Calculated properties

Crystal, System, Theory, Remark, Result
gas-phase conversion of Mo(CH3O)2F4 to Mo(CH3O)3F3 via protonolysis by CH3OH with release of HF, -, ωB97X-D3(BJ) (ωB97X-V for some structures), -, ΔS_rxn at 298 K and 1 bar -19.9 J/(mol K); zero-point energy difference (products minus reactants) -8.1 kJ mol⁻¹
gas-phase protolysis Ru(Me-amd)2(CO)2 + HN(CH3)2 → Ru(N(CH3)2)(Me-amd)(CO)2 + HMe-amd, "HMe-amd: N,N'-dimethylacetamidine, Me-amd: N,N'-dimethylacetamidinate", ωB97X-D3(BJ) (ωB97X-V for some structures), -, ΔS_rxn at 298 K and 1 bar 18.1 J/(mol K); zero-point energy difference (products minus reactants) 0.2 kJ mol⁻¹
gas-phase oxidative addition IrCp + H2O → IrHCp(OH), -, ωB97X-D3(BJ), -, ΔS_rxn at 298 K and 1 bar -177.0 J/(mol K); zero-point energy difference (products minus reactants) 9.7 kJ mol⁻¹
gas-phase conversion of RhClI2 to RhI3 via protonolysis by HI with release of HCl, -, ωB97X-D3(BJ), a ground state's spin is unsure, ΔS_rxn at 298 K and 1 bar -16.4 J/(mol K); zero-point energy difference (products minus reactants) 2.4 kJ mol⁻¹
vapor-phase protolysis SiH3N(CH3)2 + H2O2 -> SiH2(N(CH3)2)(OOH) + H2, -, ωB97X-D3(BJ), -, ΔS_rxn at 298 K and 1 bar -47.6 J/(mol K); zero-point energy difference (products minus reactants) -15.0 kJ mol⁻¹
gas-phase conversion of TiCl3I to TiCl2I2 via protonolysis by HI with release of HCl, -, ωB97X-D3(BJ), -, ΔS_rxn at 298 K and 1 bar -1.0 J/(mol K); zero-point energy difference (products minus reactants) 2.0 kJ mol⁻¹
metathesis reaction Ti(CH3)2Cl2 + Al(CH3)3 → Ti(CH3)3Cl + Al(CH3)2Cl in the gas phase, -, ωB97X-D3(BJ), -, ΔS_rxn at 298 K and 1 bar 17.8 J/(mol K); zero-point energy difference (products minus reactants) -3.2 kJ mol⁻¹
"gas-phase elimination of N,N'-dimethylacetamidine from Ir(Me-amd)(CO)2 + HI, forming IrI(CO)2", "HMe-amd: N,N'-dimethylacetamidine, Me-amd: N,N'-dimethylacetamidinate", ωB97X-D3(BJ), -, ΔS_rxn at 298 K and 1 bar 45.5 J/(mol K); zero-point energy difference (products minus reactants) 13.8 kJ mol⁻¹
gas-phase conversion of Ta(NH2)2Cl3 to Ta(NH2)3Cl2 via protonolysis by NH3 with release of HCl, -, ωB97X-D3(BJ), -, ΔS_rxn at 298 K and 1 bar -6.0 J/(mol K); zero-point energy difference (products minus reactants) -8.6 kJ mol⁻¹
gas-phase abstraction Ni(Me-amd)2 + CH3 → Ni(CH3NC(CH3)NCH2)(Me-amd) + CH4, "Me-amd: N,N'-dimethylacetamidinate", ωB97X-D3(BJ), spin-contaminated, ΔS_rxn at 298 K and 1 bar 5.6 J/(mol K); zero-point energy difference (products minus reactants) 5.6 kJ mol⁻¹
metathesis reaction IrCl3 + SiH2Cl2 → IrHCl2 + SiHCl3 in the gas phase, -, ωB97X-D3(BJ), -, ΔS_rxn at 298 K and 1 bar -5.8 J/(mol K); zero-point energy difference (products minus reactants) -1.9 kJ mol⁻¹
gas-phase conversion of Ta(CH3)3Cl2 to Ta(CH3O)(CH3)3Cl via protonolysis by CH3OH with release of HCl, -, ωB97X-D3(BJ), -, ΔS_rxn at 298 K and 1 bar -10.6 J/(mol K); zero-point energy difference (products minus reactants) -9.7 kJ mol⁻¹
gas-phase conversion of IrCl3 to Ir(HCOO)Cl2 via protonolysis by HCOOH with release of HCl, -, ωB97X-D3(BJ), -, ΔS_rxn at 298 K and 1 bar -39.9 J/(mol K); zero-point energy difference (products minus reactants) -9.9 kJ mol⁻¹
gas-phase oxidative addition IrCp + CH3CH2I → Ir(C2H5)CpI, -, ωB97X-D3(BJ), -, ΔS_rxn at 298 K and 1 bar -208.2 J/(mol K); zero-point energy difference (products minus reactants) 6.5 kJ mol⁻¹
gas-phase conversion of RuH3F2 to RuH4F via protonolysis by H2 with release of HF, -, ωB97X-D3(BJ), -, ΔS_rxn at 298 K and 1 bar 23.0 J/(mol K); zero-point energy difference (products minus reactants) 6.6 kJ mol⁻¹
gas-phase conversion of B(CH3)3 to BBr(CH3)2 via protonolysis by HBr with release of CH4, -, ωB97X-D3(BJ), -, ΔS_rxn at 298 K and 1 bar 1.0 J/(mol K); zero-point energy difference (products minus reactants) 8.9 kJ mol⁻¹
vapor-phase protolysis SiH3N(CH3)2 + CH3SH -> SiH2(N(CH3)2)(SCH3) + H2, -, ωB97X-D3(BJ), -, ΔS_rxn at 298 K and 1 bar -44.2 J/(mol K); zero-point energy difference (products minus reactants) -10.6 kJ mol⁻¹
gas-phase conversion of Ti(OH)3Cl to Ti(OH)4 via protonolysis by H2O with release of HCl, -, ωB97X-D3(BJ), -, ΔS_rxn at 298 K and 1 bar -5.4 J/(mol K); zero-point energy difference (products minus reactants) -7.9 kJ mol⁻¹
"gas-phase oxidative addition Rh(hfac)(CO)2 + NH3 → RhH(hfac)(NH2)(CO)2, hfac = 1,1,1,5,5,5-hexafluoropentane-2,4-dionate", hfac: hexafluoroacetylacetonate, ωB97X-D3(BJ), -, ΔS_rxn at 298 K and 1 bar -144.4 J/(mol K); zero-point energy difference (products minus reactants) 1.9 kJ mol⁻¹
gas-phase reaction LaCp2(NEt2) → LaCp2 + NEt2, -, PBE0-D3(BJ), not checked against measurements, entropy of reaction at 298 K and 1 bar 202 J/(mol K)
formation of NiH(PH2)(CO)3 from Ni(CO)3 and PH3 by gas-phase oxidative addition, -, ωB97X-D3(BJ), "a species has a lower, rearranged form", ΔS_rxn at 298 K and 1 bar -141.5 J/(mol K); zero-point energy difference (products minus reactants) 5.6 kJ mol⁻¹
gas-phase ligand exchange AlH(CH3)2 + Al(N(CH3)2)3 → AlH(N(CH3)2)(CH3) + Al(N(CH3)2)2(CH3), -, ωB97X-D3(BJ), -, ΔS_rxn at 298 K and 1 bar 10.8 J/(mol K); zero-point energy difference (products minus reactants) 2.9 kJ mol⁻¹
gas-phase protolysis Pt(MeCp)(CH3)3 + HCl → Pt(MeCp)(CH3)2Cl + CH4, -, ωB97X-D3(BJ), -, ΔS_rxn at 298 K and 1 bar -7.4 J/(mol K)
the gas-phase insertion MoOCl4 + GeH2 → MoO(GeH2Cl)Cl3, -, ωB97X-D3(BJ), -, ΔS_rxn at 298 K and 1 bar -143.6 J/(mol K); zero-point energy difference (products minus reactants) 15.3 kJ mol⁻¹
gas-phase abstraction MoH2(EtCp)2 + OH → MoH2(cyclo[C(CH2CH2)CHCHCHCH])(EtCp) + H2O, -, ωB97X-D3(BJ), -, ΔS_rxn at 298 K and 1 bar 13.1 J/(mol K); zero-point energy difference (products minus reactants) -6.2 kJ mol⁻¹
gas-phase ligand exchange Cu(P(CH3)3)(acac) + SiH2Cl2 → Cu(P(CH3)3)Cl + SiH2ClOC(CH3)(CHC(CH3)(O)), acac: acetylacetonate, ωB97X-D3(BJ), -, ΔS_rxn at 298 K and 1 bar -8.8 J/(mol K); zero-point energy difference (products minus reactants) 4.5 kJ mol⁻¹
gas-phase conversion of Mo(NH2)Cl4 to Mo(NH2)2Cl3 via protonolysis by NH3 with release of HCl, -, ωB97X-D3(BJ), -, ΔS_rxn at 298 K and 1 bar -10.7 J/(mol K); zero-point energy difference (products minus reactants) -5.9 kJ mol⁻¹
metathesis reaction B(CH3)3 + Zn(C2H5)2 → B(CH2CH3)(CH3)2 + Zn(C2H5)(CH3) in the gas phase, -, ωB97X-D3(BJ), -, ΔS_rxn at 298 K and 1 bar 8.0 J/(mol K)
gas-phase conversion of W(OH)Cl4 to W(OH)2Cl3 via protonolysis by H2O with release of HCl, -, ωB97X-D3(BJ), -, ΔS_rxn at 298 K and 1 bar -6.9 J/(mol K); zero-point energy difference (products minus reactants) -5.8 kJ mol⁻¹
gas-phase ligand exchange TaCp(CO)4 + Al(CH3)3 → Ta(CH3)(CO)4 + Al(CH3)2Cp, -, ωB97X-D3(BJ), -, ΔS_rxn at 298 K and 1 bar 18.7 J/(mol K); zero-point energy difference (products minus reactants) -5.9 kJ mol⁻¹
the gas-phase protolysis Sn(N(CH3)2)4 + HCl → Sn(N(CH3)2)3Cl + HN(CH3)2, -, ωB97X-D3(BJ), -, ΔS_rxn at 298 K and 1 bar 35.5 J/(mol K); zero-point energy difference (products minus reactants) 14.9 kJ mol⁻¹
CuI(g) + HN(CH3)2(g) → Cu(N(CH3)2)(g) + HI(g), -, ωB97X-D3(BJ), -, ΔS_rxn at 298 K and 1 bar -3.9 J/(mol K); zero-point energy difference (products minus reactants) -18.7 kJ mol⁻¹